Calculated properties

bare Co(0001), surface Co atom (bonded to 9 Co, and to N of the adsorbate; 0.2 Å above the adsorbate-free surface's top heavy atom) beside reacted N2O (split into N2 (on Co) and O (on Co)), coverage 1.19 per nm²
functional: RPBE ΔSCF on r²SCAN+rVV10 geometries
remark: its calibration, in a metal, may not carry over; other products may be lower; about the mean of a spin-split line
Co 2p3/2 XPS peak position on a Fermi-referenced binding-energy scale calibrated with one measured line: 778.25 eV

uncovered (111) face of CoSi2 with a terminal silicon–cobalt–silicon trilayer, surface Co atom (bonded to 6 Si, and to C of the adsorbate; 0.1 Å below the adsorbate-free surface's top heavy atom) beside intact adsorbed CoCp(CO)2, surface concentration Γ = 0.91 nm⁻²
functional: RPBE ΔSCF on r²SCAN+rVV10 geometries
remark: its lab check passed, but had no case like this; partly dissociated, with a bond stretched by over 18%; its calibration, in a metal, may not carry over
Co 2p3/2 XPS peak position on a Fermi-referenced binding-energy scale calibrated with one measured line: 778.88 eV